Calculated properties

rVV10 run on C10H8I2N2Pt in #15, under 6 GPa (remark: doubtful) finished: effective mass of electrons = 2.62 m_0
optB88-vdW run on PbSnS2 in Amm2 finished: effective mass of electrons = 0.22 m_0
r²SCAN run on AuRb2Br7 in #139 finished: effective mass of electrons = 0.36 m_0
DFT-LDA run on AlSiSbN4 in #146 finished: effective mass of electrons = 0.44 m_0
r²SCAN run on NbYPb2O6 in #12 finished: effective mass of electrons = 0.34 m_0
r²SCAN+D3(BJ) run on RuO4 in #15 finished: effective mass of electrons = 2.37 m_0
r²SCAN run on AuK3Cs2O2Te in #115, in the K3Rb2AuO2Te lattice finished: effective mass of electrons = 1.13 m_0
r²SCAN+D3(BJ) run on Bi2Sb2STe5 in R3m, +1% uniaxial strain along [11-20] finished: effective mass of electrons = 0.23 m_0
r²SCAN run on GaHgCdCuS4 in #82 finished: effective mass of electrons = 0.11 m_0
r²SCAN run on BaMgAg2P2O8 in P-3 finished: effective mass of electrons = 0.44 m_0
r²SCAN run on GaInO3 in #169, under uniaxial strain of -1% in the [0001] direction finished: effective mass of electrons = 0.33 m_0
GGA-PBEsol run on AgTl3H4 in #44, in the Cs3AgH4 lattice finished: effective mass of electrons = 0.52 m_0
mBEEF run on CdMg3KP3 in #25 finished: effective mass of electrons = 0.44 m_0
HSE run on FePSe in #14, under uniaxial strain of -1.5% in the [001] direction finished: effective mass of electrons = 2.43 m_0
DFT-LDA run on CH2Br2 in #15 finished: effective mass of electrons = 0.73 m_0
GGA-PBEsol run on TaCsCl6 in #148 finished: effective mass of electrons = 1.17 m_0
rVV10 run on C22H12N2O2S in P-1, at 3 GPa (remark: doubtful) finished: effective mass of electrons = 4.08 m_0
r²SCAN+D4 run on hexagonal close-packed Ar finished: effective mass of electrons = 0.56 m_0; vs lab value: Ar (solid, Fm-3m): electron mass = 0.45 m_e (from Wannier series of CH3I impurity, impurity exciton spectra)
GGA-PBEsol run on Sn5ZrN8 in #166 finished: effective mass of electrons = 0.13 m_0
GGA-PBEsol run on beta-Y2NCl3, under uniaxial strain of +2.4% in the [010] direction finished: effective mass of electrons = 1.40 m_0
r²SCAN run on TaBiCa2O6 in #225 finished: effective mass of electrons = 0.62 m_0
DFT-LDA run on ZrS2, nanosheet, in the SnS2 lattice finished: effective mass of electrons = 0.48 m_0
PBEsol+D3 run on Bi2CuK4Rb in #166 finished: effective mass of electrons = 0.13 m_0
LAK run on Al2Sr3O6 in #139, (100) biaxial strain, ε∥ = +2.4%, ε⊥ = 0 finished: effective mass of electrons = 0.58 m_0
DFT-LDA run on ScBiCu2Se4 in #121 finished: effective mass of electrons = 2.39 m_0
r²SCAN run on ZnPb2MgTe4 in #82 finished: effective mass of electrons = 0.44 m_0
GGA-PBEsol run on InNa2BO4 in #82 finished: effective mass of electrons = 0.41 m_0
sX-LDA run on PdSrP6 in #12 finished: effective mass of electrons = 0.17 m_0
r²SCAN+D3(BJ) run on n-decane (C10H22), under 1 GPa finished: effective mass of electrons = 0.79 m_0
r²SCAN-L run on Ba2SiO4 in #11, -1.2% (100) biaxial strain finished: effective mass of electrons = 0.48 m_0
PBEsol+D3(BJ) run on C6H17SbN2O5 in #2, in the C6H17AsN2O5 lattice finished: effective mass of electrons = 1.24 m_0
r²SCAN+D3(BJ)-ATM run on C4H12F4O2Se2Sn2 in #2, under 1.5 GPa finished: effective mass of electrons = 1.33 m_0